DFT results

subsurface interstitial O under the Al/Ni-terminated NiAl(110) surface, the most weakly bound atom of an adsorbed layer of 10.0 O atoms/nm² (7 per cell), with the others left on the surface, most stable site up to 2.15 Å deep | BEEF-vdW on rescaled rev-vdW-DF2 geometries (remark: the same calculation in rev-vdW-DF2 missed its lab check on pure metals) | energy with respect to surface-adsorbed O 0.86 eV
interstitial oxygen just below the aluminum-terminated (001) surface of θ-phase CuAl2, the most weakly bound atom of an adsorbed layer of 5.5 O atoms/nm² (4 per cell), with the others left on the surface, most stable site up to 2.15 Å deep | r2SCAN+rVV10 on rescaled rev-vdW-DF2 geometries (remark: the same calculation in rev-vdW-DF2 missed its lab check on pure metals) | energy with respect to surface-adsorbed O 1.01 eV
interstitial O in the subsurface of Si-terminated tetragonal WSi2(112), the most weakly bound atom of an adsorbed layer of 9.7 O atoms/nm² (8 per cell), with the others left on the surface, most stable site up to 2.15 Å deep | rev-vdW-DF2 (remark: this method missed its lab check on pure metals; the layer reconstructs the surface, and other reconstructions may be lower; metastable, as a structure with another adatom moved lies lower) | energy with respect to surface-adsorbed O 1.57 eV
interstitial O atom beneath the IrSi(011) surface with Si termination, axes b < a < c, the most weakly bound atom of an adsorbed layer of 5.1 O atoms/nm² (4 per cell), with the others left on the surface, most stable site up to 2.15 Å deep | rev-vdW-DF2 (remark: this method missed its lab check on pure metals; the layer reconstructs the surface, and other reconstructions may be lower; a whole plane shifted sideways, so it may depend on the slab's size; metastable, as a structure with another adatom moved lies lower; reference state: metastable, as a structure with a displaced host atom lies lower) | energy with respect to surface-adsorbed O 1.02 eV
subsurface interstitial O under the Ni-terminated δ-Ni2Si(100) surface, axes b < a < c, the most weakly bound atom of an adsorbed layer of 9.6 O atoms/nm² (5 per cell), with the others left on the surface, most stable site 2.15 to 4.3 Å deep | RPBE on rescaled rev-vdW-DF2 geometries (remark: the same calculation in rev-vdW-DF2 missed its lab check on pure metals; reference state: metastable, as a structure with another adatom moved lies lower) | energy with respect to surface-adsorbed O 1.84 eV
interstitial O atom beneath the Al3Ti(110) surface with Al termination, the most weakly bound atom of an adsorbed layer of 5.7 O atoms/nm² (4 per cell), with the others left on the surface, most stable site 2.15 to 4.3 Å deep | r2SCAN+rVV10 on rescaled rev-vdW-DF2 geometries (remark: the same calculation in rev-vdW-DF2 missed its lab check on pure metals; reference state: metastable, as a structure with another adatom moved lies lower) | energy with respect to surface-adsorbed O 1.64 eV
subsurface interstitial O under the Rh(111) surface, the most weakly bound atom of an adsorbed layer of 10.6 O atoms/nm² (6 per cell), with the others left on the surface, most stable site 2.15 to 4.3 Å deep | r2SCAN+rVV10 on rescaled rev-vdW-DF2 geometries (remark: the same calculation in rev-vdW-DF2 missed its lab check on pure metals; the slab may have a lower magnetic state) | energy with respect to surface-adsorbed O 2.19 eV
O at a subsurface interstitial site of the Al/Rh-terminated RhAl(110) surface, the most weakly bound atom of an adsorbed layer of 10.6 O atoms/nm² (8 per cell), with the others left on the surface, most stable site up to 2.15 Å deep | rev-vdW-DF2 (remark: this method missed its lab check on pure metals; the layer reconstructs the surface, and other reconstructions may be lower; a whole plane shifted sideways, so it may depend on the slab's size; metastable, as a structure with another adatom moved lies lower) | energy with respect to surface-adsorbed O 1.42 eV
subsurface oxygen occupying an interstitial position in Si-terminated C54-type TiSi2(111), axes a < b < c, the most weakly bound atom of an adsorbed layer of 10.3 O atoms/nm² (7 per cell), with the others left on the surface, most stable site 2.15 to 4.3 Å deep | r2SCAN+rVV10 on rescaled rev-vdW-DF2 geometries (remark: the same calculation in rev-vdW-DF2 missed its lab check on pure metals; the clean surface is partly reconstructed; reference state: metastable, as a structure with one of the layer's atoms under the surface lies lower) | energy with respect to surface-adsorbed O 2.34 eV
interstitial O atom beneath the TaSi2(10-12) surface with Si termination, the most weakly bound atom of an adsorbed layer of 4.9 O atoms/nm² (5 per cell), with the others left on the surface, most stable site 2.15 to 4.3 Å deep | BEEF-vdW on rescaled rev-vdW-DF2 geometries (remark: the same calculation in rev-vdW-DF2 missed its lab check on pure metals) | energy with respect to surface-adsorbed O 3.14 eV
subsurface interstitial O in stepped Ir(211), the most weakly bound atom of an adsorbed layer of 9.6 O atoms/nm² (7 per cell), with the others left on the surface, most stable site up to 2.15 Å deep | r2SCAN+rVV10 on rescaled rev-vdW-DF2 geometries (remark: the same calculation in rev-vdW-DF2 missed its lab check on pure metals; metastable, as a structure with another adatom moved lies lower) | energy with respect to surface-adsorbed O 1.74 eV
interstitial O atom beneath the Mo3Si(110) surface with Si termination, the most weakly bound atom of an adsorbed layer of 4.4 O atoms/nm² (3 per cell), with the others left on the surface, most stable site 2.15 to 4.3 Å deep | r2SCAN+rVV10 on rescaled rev-vdW-DF2 geometries (remark: the same calculation in rev-vdW-DF2 missed its lab check on pure metals) | energy with respect to surface-adsorbed O 3.45 eV
subsurface O interstitial in Cu(111), the most weakly bound atom of an adsorbed layer of 5.9 O atoms/nm² (3 per cell), with the others left on the surface, most stable site up to 2.15 Å deep | BEEF-vdW on rescaled rev-vdW-DF2 geometries (remark: the same calculation in rev-vdW-DF2 missed its lab check on pure metals; a host atom moved far off its site) | energy with respect to surface-adsorbed O 0.81 eV